Calculated properties

Crystal; System; Method; Result
w-ZnO with 8.33% La and 4.17% compensating vacancies on the cation sublattice; unstressed, disorder represented by a single Zn42La4O48 quasirandom cell; r2SCAN+rVV10; "effective coordination number (ECN) of Zn 4.0; average length of bonds to Zn 1.970 angstrom; effective coordination number (ECN) of La 4.7; average length of bonds to La 2.360 angstrom; effective coordination number (ECN) of O 3.6; average length of bonds to O 1.979 angstrom"
sphalerite-structure ZnO:Mg (8.33 at.% of cations); unstressed, disorder represented by a single Zn44Mg4O48 quasirandom cell; r2SCAN+rVV10; "effective coordination number (ECN) of Zn 4.0; average length of bonds to Zn 1.967 angstrom; effective coordination number (ECN) of Mg 4.0; average length of bonds to Mg 1.956 angstrom; effective coordination number (ECN) of O 4.0; average length of bonds to O 1.966 angstrom"